Calculated properties

We ran RPBE//rev-vdW-DF2 on the reaction Mo(NH)F4* + H* → Mo(NH)F3* + HF* on Mo/N-terminated β-Mo2N(001) (remark: this method puts whole depositions too far uphill) and found that its ΔE_rxn (species adsorbed separately) is 1.00 eV.

We ran PBE0-D3(BJ) on r²SCAN+rVV10 geometries on the reaction Ti-O + NH3 → Ti-NH2 + H-O of one molecule with one Ti-O bond in amorphous TiSi2O6 (at one 1.79 Å bond picked as typical, with the attacked Ti bonded to 5 O, and the leaving O to 2 Ti at an angle of 120° to the bond) (remark: the same calculation in r2SCAN+rVV10 missed its lab check on reaction energies; a learned potential made the glass; other bonds change too; the search is unsure in glasses with a metal; the attacked bond doesn't fully break) and found that its product-state energy with the free molecule plus empty glass as the zero of energy (negative = more stable) is 0.56 eV.